{"formula": "MgLa3Al2", "sg": "No. 123", "case": "substitutional Ni impurity at the Al site (Ni_Al), on 1 of 8 sublattice sites", "xc": "DFT (LDA)", "remark": "doubtful: it includes the strain energy of another functional's geometry", "ΔE_sub [eV]": 0.37}
{"formula": "tetragonal YSi2", "case": "substitutional Rh impurity at the Si site (Rh_Si), on 1 of 20 sublattice sites", "xc": "DFT-HSE06", "ΔE_sub [eV]": -3.53}
{"formula": "α′-Ga2S3", "sg": "No. 9", "case": "substitutional Sb impurity at the Ga site (Sb_Ga) (site 1 of 2), on 1 of 24 sublattice sites", "xc": "GAM", "remark": "doubtful: it includes the strain energy of another functional's geometry", "ΔE_sub [eV]": 2.00}
{"formula": "Cu3BiS4", "sg": "No. 31", "case": "substitutional Sn impurity at the Bi site (Sn_Bi), on 1 of 4 sublattice sites", "xc": "PET-MAD-S 1.6 (machine-learned potential)", "ΔE_sub [eV]": -1.11}
{"formula": "InGaAlSb3", "sg": "No. 156", "case": "substitutional Ge impurity at the In site (Ge_In) (site 1 of 2), on 1 of 6 sublattice sites", "xc": "DFT-r2SCAN", "remark": "doubtful", "ΔE_sub [eV]": 1.06}
{"formula": "sinoite (Si2N2O)", "case": "substitutional Ir impurity at the Si site (Ir_Si), on 1 of 24 sublattice sites", "xc": "DFT-r2SCAN", "remark": "doubtful: the cell isn't fully relaxed", "ΔE_sub [eV]": 8.50}
{"formula": "YAgS2", "sg": "No. 156", "case": "substitutional Zn impurity at the Ag site (Zn_Ag), on 1 of 9 sublattice sites", "xc": "DFT-PBEsol", "ΔE_sub [eV]": 0.49}
{"formula": "ZrMn6Sn6", "sg": "No. 191", "case": "substitutional Cd impurity at the Sn site (Cd_Sn) (site 2 of 3), on 1 of 18 sublattice sites", "xc": "MACE-MPA-0 (machine-learned potential)", "ΔE_sub [eV]": 0.74}
{"formula": "gamma-GaSe", "sg": "R3m", "case": "Cr substituting for Ga (site 1 of 2), 1 in 14", "xc": "mBEEF", "remark": "doubtful: it includes the strain energy of another functional's geometry", "ΔE_sub [eV]": 1.57}
{"formula": "In2Ga2BAs5", "sg": "No. 8", "case": "substitutional Te impurity at the As site (Te_As) (site 2 of 5), on 1 of 15 sublattice sites", "xc": "r2SCAN+D3(BJ)+SOC", "remark": "doubtful: it includes the strain energy of another functional's geometry", "ΔE_sub [eV]": 1.06}
{"formula": "ZrNb2N3", "sg": "No. 187", "case": "substitutional C impurity at the N site (C_N) (site 1 of 3), on 1 of 24 sublattice sites", "xc": "DFT-r2SCAN", "ΔE_sub [eV]": 1.48}
{"formula": "Bi4Si3O12", "sg": "I-43d", "case": "Mg substituting for Bi, 1 in 8", "xc": "MACE-MPA-0 (machine-learned potential)", "ΔE_sub [eV]": -0.93}
{"formula": "Hf5Ge3", "sg": "P63/mcm", "case": "W substituting for Hf (8-fold site), 1 in 20", "xc": "DFT-r2SCAN", "ΔE_sub [eV]": 1.07}
{"formula": "rhombohedral GeTe", "case": "substitutional Nb impurity at the Ge site (Nb_Ge), on 1 of 27 sublattice sites", "xc": "DFT-PBEsol", "ΔE_sub [eV]": 1.04}
{"formula": "B1 ScSe", "case": "substitutional Zn impurity at the Sc site (Zn_Sc), on 1 of 16 sublattice sites", "xc": "MACE-MPA-0 (machine-learned potential)", "ΔE_sub [eV]": 2.29}
{"formula": "Sc4Sb3Se", "sg": "No. 25", "case": "substitutional S impurity at the Se site (S_Se), on 1 of 4 sublattice sites", "xc": "rMS-RPBEl", "remark": "doubtful: it includes the strain energy of another functional's geometry", "ΔE_sub [eV]": -0.03}
{"formula": "L12 TiIr3", "sg": "Pm-3m", "case": "As substituting for Ir, 1 in 24", "xc": "DFT-r2SCAN", "ΔE_sub [eV]": 0.30}
{"formula": "Rh3Ni2CuAl6", "sg": "No. 12", "case": "substitutional Ru impurity at the Rh site (Ru_Rh) (site 1 of 2), on 1 of 9 sublattice sites", "xc": "DFT-r2SCAN", "ΔE_sub [eV]": 0.47}
{"formula": "Ba3Mg2Zn", "sg": "P4/mmm", "case": "Ga substituting for Zn, 1 in 4", "xc": "rev-vdW-DF2", "remark": "doubtful: it includes the strain energy of another functional's geometry", "ΔE_sub [eV]": -0.42}
{"formula": "SrTl2SnCl6", "sg": "No. 146", "case": "substitutional Br impurity at the Cl site (Br_Cl) (site 2 of 2), on 1 of 18 sublattice sites", "xc": "r2SCAN+rVV10", "remark": "doubtful: it relaxed to a cell whose proportions differ from the given one's by over 8%", "ΔE_sub [eV]": 0.30}
{"formula": "Fr5AuBr4", "sg": "No. 69", "case": "substitutional S impurity at the Br site (S_Br) (site 2 of 2), on 1 of 12 sublattice sites", "xc": "DFT-r2SCAN", "ΔE_sub [eV]": 3.08}
{"formula": "TiTaAlC", "sg": "No. 187", "case": "substitutional vanadium impurity at the Ti site, on 1 of 8 sublattice sites", "xc": "DFT-r2SCAN", "ΔE_sub [eV]": 0.71}
{"formula": "MoAl5", "sg": "No. 167", "case": "substitutional Bi impurity at the Mo site (Bi_Mo), on 1 of 8 sublattice sites", "xc": "DFT-PBEsol", "ΔE_sub [eV]": 4.75}
{"formula": "Zr3NiCu2Al3", "sg": "No. 157", "case": "substitutional Fe impurity at the Cu site (Fe_Cu), on 1 of 6 sublattice sites", "xc": "DFT (LDA)", "remark": "doubtful: it includes the strain energy of another functional's geometry", "ΔE_sub [eV]": -0.25}
{"formula": "In2AlN3", "sg": "No. 156", "case": "substitutional C impurity at the N site (C_N) (site 2 of 6), on 1 of 18 sublattice sites", "xc": "DFT-r2SCAN", "ΔE_sub [eV]": 3.21}
{"formula": "Ba3Ge2Si2", "sg": "Immm", "case": "Al substituting for Si, 1 in 10", "xc": "DFT-PBEsol", "ΔE_sub [eV]": 0.03}
{"formula": "CuAlSTe", "sg": "No. 9", "case": "substitutional I impurity at the Te site (I_Te), on 1 of 10 sublattice sites", "xc": "DFT-PBEsol", "ΔE_sub [eV]": 1.35}
{"formula": "InFeF3", "sg": "Pm-3m", "case": "Hg substituting for In, 1 in 8", "xc": "r2SCAN-L", "remark": "doubtful: it includes the strain energy of another functional's geometry", "ΔE_sub [eV]": -0.13}
{"formula": "Pt5SnSb", "sg": "No. 123", "case": "substitutional Si impurity at the Sb site (Si_Sb), on 1 of 4 sublattice sites", "xc": "PET-OMat-S (machine-learned potential)", "ΔE_sub [eV]": -0.88}
{"formula": "Ti3Ni4", "sg": "No. 148", "case": "substitutional Pb impurity at the Ti site (Pb_Ti), on 1 of 12 sublattice sites", "xc": "r2SCAN+SOC", "remark": "doubtful: it includes the strain energy of another functional's geometry", "ΔE_sub [eV]": 1.29}
{"formula": "Cd4Al6O12Te", "sg": "No. 217", "case": "substitutional Hg impurity at the Al site (Hg_Al), on 1 of 12 sublattice sites", "xc": "DFT-r2SCAN", "ΔE_sub [eV]": 9.82}
{"formula": "CoSn2", "sg": "No. 140", "case": "substitutional Bi impurity at the Co site (Bi_Co), on 1 of 8 sublattice sites", "xc": "DFT-r2SCAN", "ΔE_sub [eV]": 2.97}